Computed values

Q: What does r²SCAN+D3(BJ) give for Al_Si in orthorhombic SiS₂ [Ibam] (1 in 16) (remark: doubtful)?
A: The total spin moment m_s of the cell is 0.154 μB and the largest atomic spin magnetic moment is 0.014 μB.

Q: What does DFT (r2SCAN) give for the (11-20) surface of IrCuAl4 [R-3m] (6.2 Å film)?
A: The work function is 4.54 eV.